Simulation summary

VK2Cl6 [Immm] was studied in r2SCAN+U+rVV10, where its unsigned quadrupole coupling constant (QCC) of V equals 12.1 MHz and its highest pure quadrupole resonance frequency of vanadium equals 2.59 MHz.

Within r2SCAN+U, NpInCs2Br6 [Pmmn] is found to have an unsigned quadrupole coupling constant (QCC) of In of 28.0 MHz and a highest pure quadrupole resonance frequency of indium of 4.49 MHz.

Within r2SCAN, Mg6CaSr [Amm2] is found to have an unsigned quadrupole coupling constant (QCC) of Ca of 0.873 MHz and a highest pure quadrupole resonance frequency of calcium of 0.182 MHz.

Within r2SCAN, LaHfNi10 [Pmmm] is found to have an unsigned quadrupole coupling constant (QCC) of Hf of 2004 MHz and a highest pure quadrupole resonance frequency of hafnium of 428 MHz.

Within r2SCAN, Sc4C2ON [I-4m2] is found to have an unsigned quadrupole coupling constant (QCC) of N of 0.084 MHz and a highest pure quadrupole resonance frequency of nitrogen of 0.063 MHz.

Within r2SCAN+rVV10, AlCuIBr3 [P1] is found to have an unsigned quadrupole coupling constant (QCC) of Al of 0.658 MHz, a highest pure quadrupole resonance frequency of aluminum of 0.193 MHz, an EFG Vzz (I) of 40.6 ×10²¹ V/m², an electric field gradient asymmetry η at the iodine nucleus of 0.82, an unsigned quadrupole coupling constant (QCC) of I of 675 MHz and a highest pure quadrupole resonance frequency of iodine of 184 MHz.

BiCuP2O8 [P2_1/m] was studied in r2SCAN+U, where its unsigned quadrupole coupling constant (QCC) of Cu equals 78.7 MHz and its highest pure quadrupole resonance frequency of copper equals 43.8 MHz.

C14H16N2O2 [C2/c] was studied in r2SCAN+rVV10, where its unsigned quadrupole coupling constant (QCC) of N equals 4.29 MHz and its highest pure quadrupole resonance frequency of nitrogen equals 3.45 MHz.

NH5AlBP2O9 [P2_1/c] was studied in r2SCAN, where its unsigned quadrupole coupling constant (QCC) of Al equals 2.40 MHz, its highest pure quadrupole resonance frequency of aluminum equals 0.704 MHz, its EFG Vzz (B) equals -0.25 ×10²¹ V/m², its electric field gradient asymmetry η at the boron nucleus equals 0.13, its unsigned quadrupole coupling constant (QCC) of B equals 0.247 MHz and its highest pure quadrupole resonance frequency of boron equals 0.124 MHz.

AcHIBr [R3m] was studied in r2SCAN+rVV10, where its unsigned quadrupole coupling constant (QCC) of Br equals 7.86 MHz and its highest pure quadrupole resonance frequency of bromine equals 3.93 MHz.

Within r2SCAN, In2Co3S2 [R-3m] is found to have an unsigned quadrupole coupling constant (QCC) of S of 7.57 MHz and a highest pure quadrupole resonance frequency of sulfur of 3.84 MHz.

Within r2SCAN+rVV10, Bi2MnCa [P4/nmm] is found to have an unsigned quadrupole coupling constant (QCC) of Mn of 10.1 MHz and a highest pure quadrupole resonance frequency of manganese of 3.03 MHz.